Calculations on the neutral point defect Vac_Mn in a sheet of TaMnTe2 (supercell size: 32 atoms) with PBEsol yield an electron work function of 4.3 eV.

With r2SCAN, we obtain for a neutral Sr vacancy in BaSr2Ag6 (P6/mmm) (27-atom cell, from the pure elements) an energy of formation of 2.7 eV.

Calculations on the point defect Te_I (3-fold site) in PtPbBi6I12 (R-3, rhombohedral) (1 in every 24 substituted) with r2SCAN+D3(BJ) yield a substitution energy of 1.1 eV.

Calculations on CdHg2Zn2Se5 (Imm2, orthorhombic) with PET-OMAD-S (machine-learned potential) (remark: without LO-TO splitting) yield a highest-frequency Γ mode without LO–TO splitting of 212 cm⁻¹.

With r2SCAN, we obtain for a neutral Ti-on-Mo antisite (site 3 of 3) in TiMo3Se8 (Pmm2) (48-atom cell, from the pure elements) (remark: doubtful: it includes the strain energy of another functional's geometry) an energy of formation of -0.6 eV.

With MACE-MPA-0+D3(BJ) (machine-learned potential), we obtain for IrAsTe (Pca21, orthorhombic) a formation energy of -0.5 eV/atom.

With PBEsol, we obtain for TaMn4Cr (Amm2, orthorhombic) a total magnetic moment per atom of 0.5 μ_B/atom.

Calculations on In5Al3As8 (Cm, monoclinic) with PBEsol0 yield a calculated widest DOS gap near the Fermi level E_F of 1.686 eV and a calculated occupied-unoccupied gap of 1.686 eV.